an O vacancy near the interface of HfO2 on SiO2 on Si(001) (0.3 Å into the Si from interface 1, the upper (001) face of Si against SiO2, total charge 0, reaction: Si-Si + H2 → Si-H + H-Si) was studied in HISS (remark: one path at one site in one model; not checked against measurements), where its energy of the initial state relative to the neutral site alone and H2 in the gas equals -0.24 eV, its energy of the transition state relative to the neutral site alone and H2 in the gas equals 2.30 eV and its energy of the final state relative to the neutral site alone and H2 in the gas equals 0.54 eV.